Computed values

With HSE06, we obtain for a-ZrO₂/a-Al₂O₃ interface with a nearby oxygen vacancy (0.1 Å into the amorphous Al2O3 from interface 1, total charge 0, reaction: the O vacancy + H2 → 2 H on its cations) (remark: one path at one site in one model; the H2 is bound to the site; not checked against measurements) an energy of the final state relative to the neutral site alone and H2 in the gas of -0.56 eV. With HSE06, we obtain for a regular Si-O bond near the interface of amorphous SiO2 on amorphous InGaZnO4 (model 2) (0.8 Å into the amorphous SiO2 from interface 2, total charge 0, reaction: Si-O + H2 → Si-H + H-O) (remark: one path at one site in one model; an end point may not be fully relaxed; not checked against measurements) an energy of the final state relative to the neutral site alone and H2 in the gas of 1.64 eV. Calculations on near-interface V_O, monoclinic HfO₂(001) on amorphous SiO₂ (2.2 Å into the amorphous SiO2 from interface 1, total charge 0, reaction: Si-Si + H2 → Si-H + H-Si) with HSE06 (remark: one path at one site in one model; an end point may not be fully relaxed; may include a change elsewhere in the stack; the path dips below its end; not checked against measurements) yield an energy of the final state relative to the neutral site alone and H2 in the gas of -0.50 eV. Calculations on a regular Al-O bond near the interface of Al2O3 on cation-terminated In0.5Ga0.5As(001) (1.3 Å into the amorphous Al2O3 from interface 1, the upper cation-terminated (001) face of In0.5Ga0.5As against Al2O3, total charge 0, reaction: among the atoms of Al-O + H2, a step that breaks Ga-O, O-Al, O-Al and H-H and forms Ga-H, In-O and O-H) with RPBE (remark: one path at one site in one model; not checked against measurements) yield an energy of the final state relative to the neutral site alone and H2 in the gas of 1.64 eV. With r²SCAN, we obtain for intact Al–O bond near the amorphous Al₂O₃/amorphous InGa₃Zn₂O₈ interface (1.9 Å into the amorphous Al2O3 from interface 1, total charge 0, reaction: Al-O + H2 → Al-H + H-O) (remark: one path at one site in one model; the bonds that change differ from those named; the end is hardly a minimum; not checked against measurements) an energy of the final state relative to the neutral site alone and H2 in the gas of 2.49 eV. Calculations on a-HfO₂/a-In₂O₃ interface with a nearby oxygen vacancy (6.5 Å into the amorphous In2O3 from interface 1, total charge 0, reaction: the O vacancy + H2 → 2 H on its cations) with r2SCAN+rVV10 (remark: one path at one site in one model; not checked against measurements) yield an energy of the final state relative to the neutral site alone and H2 in the gas of 0.38 eV. With r²SCAN, we obtain for intact Hf–O bond near the amorphous HfO₂/amorphous InGa₃Zn₂O₈ interface (3.0 Å into the amorphous HfO2 from interface 1, total charge 0, reaction: Hf-O + H2 → Hf-H + H-O) (remark: one path at one site in one model; the products have a lower arrangement; not checked against measurements) an energy of the final state relative to the neutral site alone and H2 in the gas of 1.41 eV. Calculations on an O vacancy near the interface of amorphous Al2O3 on amorphous InGaZn4O7 (6.7 Å into the amorphous InGaZn4O7 from interface 2, total charge 0, reaction: the O vacancy + H2 → 2 H on its cations) with r²SCAN (remark: one path at one site in one model; the products have a lower arrangement; not checked against measurements) yield an energy of the final state relative to the neutral site alone and H2 in the gas of 0.51 eV. With HISS, we obtain for a regular Al-O bond near the interface of amorphous Al2O3 on β-Ga2O3(-201) (1.7 Å into the amorphous Al2O3 from interface 1, total charge 0, reaction: among the atoms of Al-O + H2, a step that breaks Al-O and forms Al-H) (remark: one path at one site in one model; an end point may not be fully relaxed; not checked against measurements) an energy of the final state relative to the neutral site alone and H2 in the gas of 2.07 eV. Calculations on a-Al₂O₃/a-In₃GaZn₂O₈ interface with a nearby oxygen vacancy (0.6 Å into the amorphous In3GaZn2O8 from interface 2, total charge 0, reaction: the O vacancy + H2 → 2 H on its cations) with HISS (remark: one path at one site in one model; an end point may not be fully relaxed; the path dips below its end; the products have a lower arrangement; not checked against measurements) yield an energy of the final state relative to the neutral site alone and H2 in the gas of -0.01 eV.